First-principles data

| compound | space group | system | functional | remark | result |
|---|---|---|---|---|---|
| CaSiO3 | Cmcm | - | AM05 | - | computed band gap 3.51 eV |
| ScSn2SbS5 | R3m, rhombohedral | - | vdW-DF-cx | doubtful: it includes the strain energy of another functional's geometry | enthalpy of formation -0.86 eV atom⁻¹ |
| La2SeF2Cl2 | R-3m | - | rVV10 | without LO-TO splitting | top zone-centre optical mode 313 1/cm |
| Li3Te | Pm-3m, cubic | - | r2SCAN meta-GGA | - | ρ(300 K) 16.0 μΩ cm |
| cobalt disilicide | I4/mcm, tetragonal | at 6 GPa | DFT (PBEsol) | - | average DOS within approximately ±0.2 eV of the Fermi level 0.332 states/eV per atom |
| ordered Hg0.375Zn0.625S0.625Se0.375 | P3m1, trigonal | +1.2% biaxial strain in the (0001) plane | DFT (PBEsol) | - | total energy per atom referenced to zero strain 2.093 meV per atom; average in-plane stress (tensile positive) 1.228 GPa |
| In3PTe2 | I4/mmm, tetragonal | - | MACE-MPA-0 (machine-learned potential) | doubtful: it relaxed to a cell whose proportions differ from the given one's by over 8% | bulk modulus 37 GPa |
| CoZr2Si2 | C2/m, monoclinic | -3% uniaxial strain along [100], other dimensions held | AM05 | - | average DOS within approximately ±0.2 eV of the Fermi level 0.682 states/eV per atom |
| SnNa2MgSSe3 | Cm, monoclinic | - | PET-OMat-S (machine-learned potential) | without LO-TO splitting | top zone-centre optical mode 311 1/cm |
| AlB2P2As | Imm2, orthorhombic | at 5 GPa | r2SCAN meta-GGA | - | atomic volume 14.5 Å3/atom |
| TaSbO5 | P4/n, tetragonal | - | HSE06 hybrid DFT | - | computed band gap 4.06 eV |
| LaIrGe | I41md | - | r2SCAN meta-GGA | - | atomic volume 22.7 Å3/atom |